Calculated properties

Li₄FeRuO₆ (C2, #5) by r2SCAN+U shifted to the HSE06 gap -> computed absorption threshold measured from the band-gap energy 0.02 eV, E_onset (direct absorption, α = 10/μm) 2.74 eV, direct contribution to the absorption coefficient at 589 nm 0.00 per μm, ideal solar conversion efficiency of a 0.5 micron thick PV cell without phonon-assisted absorption 11.6 %
C₉H₉Br₃N₂O₃ (P1̄, #2) by r2SCAN+rVV10 -> average Bader charge of C 0.54 e, average Bader charge of H 0.15 e, average Bader charge of O -1.21 e, average Bader charge of N -1.32 e, average Bader charge of Br 0.01 e